DFT results

At the rev-vdW-DF2 level, atomic Rh adsorbed on Rh(111) precovered with 6.0 N per nm² (1.01 nm² cell) (remark: the layer has a lower arrangement that the search missed) shows a minimum Rh-Rh bond length between adsorbate and surface of 2.60 Å.